compound; case; method; remark; result
gaseous SeH(tBu)⁻; doublet, in loosely held pieces, anion of: (tert-butyl)hydridoselenium; ωB97X-D3(BJ); the ion is at best metastable; "shortest d(Se–H) 1.472 Å; shortest d(Se–C) 4.063 Å"
gaseous SeH(NEtMe)⁻; doublet, in loosely held pieces, anion of: (ethylmethylamido)hydridoselenium; ωB97X-D3(BJ); -; "shortest d(Se–H) 1.472 Å; r(Se-N) 4.337 Å"